{"formula": "Zn2Sn2AsBiSb2", "sg": "C2", "xc": "GGA-PBEsol", "formation energy from the elements [eV per atom]": -0.01}
{"formula": "Na3LuBrCl5", "sg": "P1", "xc": "HSE06 hybrid DFT", "calculated smallest direct gap [eV]": 6.184, "hole effective mass (harmonic mean over directions) [m_0]": 2.455, "isotropic shear modulus μ (Hill approximation) [GPa]": 9.80, "Hill-averaged Young's modulus [GPa]": 25.37, "Poisson's ratio (Hill)": 0.294, "longitudinal wave speed cL in a polycrystal [km s⁻¹]": 3.327}
{"formula": "BaSrAg2PAs", "sg": "Imm2", "xc": "r2SCAN meta-GGA", "average distance between Ba and its 12 nearest neighbours [Å]": 3.405}
{"formula": "CsNaZn2P2", "sg": "P-3m1", "xc": "r2SCAN meta-GGA", "mean atomic volume [Å^3/atom]": 23.8}